Calculated properties

formula; space group; method; result
CdGeI₆Rb₂; R3̄; r2SCAN+rVV10; "zz component of the Rb electric-field-gradient tensor in its principal axis system 1.68 ×10²¹ V/m²; rubidium electric field gradient (EFG) asymmetry parameter 0.00; absolute value of eQV_zz/h at the rubidium nucleus 5.42 MHz; highest Rb NQR frequency 2.71 MHz; zz component of the Cd electric-field-gradient tensor in its principal axis system 0.86 ×10²¹ V/m²; cadmium electric field gradient (EFG) asymmetry parameter 0.00"
AuCa₂Cu₄Ge₃; P4̄m2; DFT-r2SCAN; "zz component of the Ca electric-field-gradient tensor in its principal axis system 0.68 ×10²¹ V/m²; calcium electric field gradient (EFG) asymmetry parameter 0.08; absolute value of eQV_zz/h at the calcium nucleus 0.673 MHz; highest Ca NQR frequency 0.144 MHz"
ordered Ba₀.₅Sr₀.₅MgIn; P3̄m1; DFT-r2SCAN; "zz component of the Ba electric-field-gradient tensor in its principal axis system -3.20 ×10²¹ V/m²; barium electric field gradient (EFG) asymmetry parameter 0.00; absolute value of eQV_zz/h at the barium nucleus 18.3 MHz; highest Ba NQR frequency 9.13 MHz; zz component of the Sr electric-field-gradient tensor in its principal axis system 1.89 ×10²¹ V/m²; strontium electric field gradient (EFG) asymmetry parameter 0.00"
Ag₃Al₆Zn₂; R3̄m; DFT-r2SCAN; "zz component of the Zn electric-field-gradient tensor in its principal axis system -3.36 ×10²¹ V/m²; zinc electric field gradient (EFG) asymmetry parameter 0.00; absolute value of eQV_zz/h at the zinc nucleus 9.93 MHz; highest Zn NQR frequency 2.98 MHz"
I₇PoSc₃; P3m1; r2SCAN+rVV10; "zz component of the Sc electric-field-gradient tensor in its principal axis system 0.37 ×10²¹ V/m²; scandium electric field gradient (EFG) asymmetry parameter 0.61; absolute value of eQV_zz/h at the scandium nucleus 1.95 MHz; highest Sc NQR frequency 0.401 MHz; zz component of the Po electric-field-gradient tensor in its principal axis system 3.91 ×10²¹ V/m²; polonium electric field gradient (EFG) asymmetry parameter 0.00"
YNi2In4; Pnma; DFT-r2SCAN; "zz component of the Y electric-field-gradient tensor in its principal axis system 4.61 ×10²¹ V/m²; yttrium electric field gradient (EFG) asymmetry parameter 0.60"
HfK₂O₁₂Te₃; R3̄m; DFT-r2SCAN; "zz component of the K electric-field-gradient tensor in its principal axis system -0.22 ×10²¹ V/m²; potassium electric field gradient (EFG) asymmetry parameter 0.00; absolute value of eQV_zz/h at the potassium nucleus 0.316 MHz; highest K NQR frequency 0.158 MHz; zz component of the Hf electric-field-gradient tensor in its principal axis system -7.82 ×10²¹ V/m²; hafnium electric field gradient (EFG) asymmetry parameter 0.00"
Sr2PdPt3In4; P-4m2; DFT-r2SCAN; "zz component of the Sr electric-field-gradient tensor in its principal axis system -0.96 ×10²¹ V/m²; strontium electric field gradient (EFG) asymmetry parameter 0.84; absolute value of eQV_zz/h at the strontium nucleus 7.07 MHz; highest Sr NQR frequency 1.11 MHz; zz component of the Pd electric-field-gradient tensor in its principal axis system 8.06 ×10²¹ V/m²; palladium electric field gradient (EFG) asymmetry parameter 0.00"
Zr2PTe; P63/mmc; DFT-r2SCAN; "zz component of the Te electric-field-gradient tensor in its principal axis system 5.28 ×10²¹ V/m²; tellurium electric field gradient (EFG) asymmetry parameter 0.00"
BaAgAuSe2; Cmme; r2SCAN+rVV10; "zz component of the Se electric-field-gradient tensor in its principal axis system 17.2 ×10²¹ V/m²; selenium electric field gradient (EFG) asymmetry parameter 0.58"
AlLaPdSi₂; I4̄m2; DFT-r2SCAN; "zz component of the Si electric-field-gradient tensor in its principal axis system 2.67 ×10²¹ V/m²; silicon electric field gradient (EFG) asymmetry parameter 0.35"
Al₂NiTm; Cmcm; DFT-r2SCAN; "zz component of the Ni electric-field-gradient tensor in its principal axis system 2.84 ×10²¹ V/m²; nickel electric field gradient (EFG) asymmetry parameter 0.20; absolute value of eQV_zz/h at the nickel nucleus 11.1 MHz; highest Ni NQR frequency 5.59 MHz; zz component of the Al electric-field-gradient tensor in its principal axis system 2.09 ×10²¹ V/m²; aluminum electric field gradient (EFG) asymmetry parameter 0.16"
Fr₂GeZn; Cmcm; DFT-r2SCAN; "zz component of the Ge electric-field-gradient tensor in its principal axis system -1.74 ×10²¹ V/m²; germanium electric field gradient (EFG) asymmetry parameter 0.30; absolute value of eQV_zz/h at the germanium nucleus 8.23 MHz; highest Ge NQR frequency 1.36 MHz"
C₁₂H₈N₂O₉P₂VZn₂; P1̄; r2SCAN+rVV10; "zz component of the V electric-field-gradient tensor in its principal axis system 6.90 ×10²¹ V/m²; vanadium electric field gradient (EFG) asymmetry parameter 0.10; absolute value of eQV_zz/h at the vanadium nucleus 8.67 MHz; highest V NQR frequency 1.86 MHz"
IrMnO₆Pb; P3̄1c; r2SCAN+U; "zz component of the O electric-field-gradient tensor in its principal axis system -6.56 ×10²¹ V/m²; oxygen electric field gradient (EFG) asymmetry parameter 0.56; absolute value of eQV_zz/h at the oxygen nucleus 4.06 MHz; highest O NQR frequency 1.16 MHz"
LaYZn2As2O2; P4mm; DFT-r2SCAN; "zz component of the Zn electric-field-gradient tensor in its principal axis system 0.91 ×10²¹ V/m²; zinc electric field gradient (EFG) asymmetry parameter 0.81; absolute value of eQV_zz/h at the zinc nucleus 2.67 MHz; highest Zn NQR frequency 0.729 MHz; zz component of the O electric-field-gradient tensor in its principal axis system -1.20 ×10²¹ V/m²; oxygen electric field gradient (EFG) asymmetry parameter 0.18"
Au₆BaGe₂; P4/mmm; DFT-r2SCAN; "zz component of the Ba electric-field-gradient tensor in its principal axis system -2.60 ×10²¹ V/m²; barium electric field gradient (EFG) asymmetry parameter 0.00; absolute value of eQV_zz/h at the barium nucleus 14.8 MHz; highest Ba NQR frequency 7.41 MHz; zz component of the Ge electric-field-gradient tensor in its principal axis system 7.33 ×10²¹ V/m²; germanium electric field gradient (EFG) asymmetry parameter 0.00"
F₈MgNa₆; Fm3̄m; DFT-r2SCAN; "zz component of the Na electric-field-gradient tensor in its principal axis system 0.67 ×10²¹ V/m²; sodium electric field gradient (EFG) asymmetry parameter 0.62; absolute value of eQV_zz/h at the sodium nucleus 1.68 MHz; highest Na NQR frequency 0.893 MHz; zz component of the Mg electric-field-gradient tensor in its principal axis system 0.00 ×10²¹ V/m²"
IrLa₂Mg₄Pd; Amm2; DFT-r2SCAN; "zz component of the Pd electric-field-gradient tensor in its principal axis system 11.3 ×10²¹ V/m²; palladium electric field gradient (EFG) asymmetry parameter 0.68; absolute value of eQV_zz/h at the palladium nucleus 181 MHz; highest Pd NQR frequency 50.5 MHz"
Li₇O₆Sb; R3; DFT-r2SCAN; "zz component of the Sb electric-field-gradient tensor in its principal axis system -1.21 ×10²¹ V/m²; antimony electric field gradient (EFG) asymmetry parameter 0.00; absolute value of eQV_zz/h at the antimony nucleus 15.9 MHz; highest Sb NQR frequency 4.76 MHz"
As₄Ni₃Sr₂Zn; P4̄m2; DFT-r2SCAN; "zz component of the Sr electric-field-gradient tensor in its principal axis system -1.41 ×10²¹ V/m²; strontium electric field gradient (EFG) asymmetry parameter 0.95; absolute value of eQV_zz/h at the strontium nucleus 10.4 MHz; highest Sr NQR frequency 1.60 MHz; zz component of the Zn electric-field-gradient tensor in its principal axis system -0.07 ×10²¹ V/m²; zinc electric field gradient (EFG) asymmetry parameter 0.00"
Rb₂SnBr₆ (rubidium hexabromostannate); I4/m; r2SCAN+rVV10; "zz component of the Rb electric-field-gradient tensor in its principal axis system -0.23 ×10²¹ V/m²; rubidium electric field gradient (EFG) asymmetry parameter 0.00; absolute value of eQV_zz/h at the rubidium nucleus 0.754 MHz; highest Rb NQR frequency 0.377 MHz; zz component of the Sn electric-field-gradient tensor in its principal axis system 0.34 ×10²¹ V/m²; tin electric field gradient (EFG) asymmetry parameter 0.00"
Mg6RuGa2; P-62m; DFT-r2SCAN; "zz component of the Ru electric-field-gradient tensor in its principal axis system 1.80 ×10²¹ V/m²; ruthenium electric field gradient (EFG) asymmetry parameter 0.00; absolute value of eQV_zz/h at the ruthenium nucleus 20.0 MHz; highest Ru NQR frequency 6.01 MHz; zz component of the Ga electric-field-gradient tensor in its principal axis system 7.21 ×10²¹ V/m²; gallium electric field gradient (EFG) asymmetry parameter 0.00"
ordered Hf₀.₅Zr₀.₅CoH₃; Amm2; DFT-r2SCAN; "zz component of the Hf electric-field-gradient tensor in its principal axis system -7.12 ×10²¹ V/m²; hafnium electric field gradient (EFG) asymmetry parameter 0.72; absolute value of eQV_zz/h at the hafnium nucleus 580 MHz; highest Hf NQR frequency 117 MHz; zz component of the Zr electric-field-gradient tensor in its principal axis system -3.67 ×10²¹ V/m²; zirconium electric field gradient (EFG) asymmetry parameter 0.44"